Computed values

r2SCAN+U predicts that O6 Pd1 V2 in P-1, no. 2 has a calculated electronic band gap of 0.88 eV. HSE gives Cd1 P1 Sb1 in C2, no. 5 a calculated electronic band gap of 0.75 eV. HSE gives S5 Te4 in C2, no. 5 a calculated electronic band gap of 1.59 eV. evGW0 predicts that Cd3 F2 O4 Si1 in Pnma, no. 62 has a calculated electronic band gap of 4.87 eV. HSE gives Mg4InSbTe4 in P21 a calculated electronic band gap of 2.32 eV. HSE gives ordered In0.4Al0.6P in Cmc2_1, no. 36 a calculated electronic band gap of 2.46 eV. G0W0 with spin-orbit coupling predicts that ordered In0.5Al1.5Te3 in P3_1, no. 144 has a calculated electronic band gap of 2.03 eV. HSE predicts that Cu2 Fe1 I4 in I-4, no. 82 has a calculated electronic band gap of 2.44 eV. PBE0 gives TlCa15ScSi7O32 in Pm a calculated electronic band gap of 5.25 eV. G0W0 with spin-orbit coupling predicts that As1 La1 Se1 Sr3 Te2 in R3m, no. 160 has a calculated electronic band gap of 2.06 eV. HSE predicts that As1 Au1 S2 Sr4 in I4/mmm, no. 139 has a calculated electronic band gap of 1.80 eV. HSE predicts that F12 In1 Rb3 Zn4 in Im-3m, no. 229 has a calculated electronic band gap of 4.75 eV. r²SCAN predicts that Al2 O6 Sr1 Th1 in I4/mmm, no. 139 has a calculated electronic band gap of 4.84 eV. vdW-DF3-opt2 gives Nb4SiS8F3 in R3m a calculated electronic band gap of 0.00 eV. HSE predicts that O6 V5 in C2/m, no. 12 has a calculated electronic band gap of 1.28 eV. DD-r2SCANH with spin-orbit coupling gives O4 Ti1 Tl4 in I-4, no. 82 a calculated electronic band gap of 2.74 eV.